Calculated properties

hafnon (hafnium orthosilicate), Zr<sub>i</sub> migration, path: the lowest for long-range travel along one line, charge +2 | HSE06 (remark: not checked against measurements) | diffusion energy barrier 0.25 eV | activation volume for migration (positive when the barrier increases with pressure) 1.1 Å^3 | strain derivative of the migration barrier for biaxial strain in the (001) plane (tensile positive) 17 meV/% | minimum strain derivative of the migration barrier over orientations, uniaxial stress along [100] (tensile strain positive) -60 meV/% | maximum strain derivative of the migration barrier over orientations, uniaxial stress along [100] (tensile strain positive) 76 meV/%
diffusion of the O interstitial or interstitialcy along the Σ3 (112)[1-10] symmetric tilt grain boundary in rock-salt TiN | r2SCAN (remark: not checked against measurements) | migration barrier E<sub>m</sub>, [1-10] direction 2.24 eV | migration barrier E<sub>m</sub>, [11-1] direction 4.25 eV | minimum migration barrier over directions, relative to the bulk value 1.18 eV | migration barrier in the easiest direction minus the bulk's, plus the segregation energy -4.42 eV
diffusion of the pair of substitutional S and a vacancy on Si sites along the (101) twin boundary in MnP-type NiSi | PBEsol (remark: not checked against measurements) | migration barrier E<sub>m</sub>, [010] direction 1.32 eV | migration barrier E<sub>m</sub>, [-101] direction 1.36 eV | minimum migration barrier over directions, relative to the bulk value -0.24 eV | migration barrier in the easiest direction minus the bulk's, plus the segregation energy -0.34 eV
diffusion of the interstitial O along the coincidence interface of RuAl(110) with O-terminated α-quartz SiO2(0001), periodic interface cell with 10:6 surface cells, 0° between the lattices, SiO<sub>2</sub> strain 1.1% × -1% | RPBE (remark: the same calculation in r2SCAN missed its lab check; an idealized interface; not relaxed in its magnetic state; the interface was relaxed in a higher electronic state) | migration barrier E<sub>m</sub>, [001] direction 2.43 eV | migration barrier E<sub>m</sub>, [1-10] direction 2.04 eV | minimum migration barrier over directions, relative to the bulk value 0.78 eV | migration barrier in the easiest direction minus the bulk's, plus the segregation energy -2.37 eV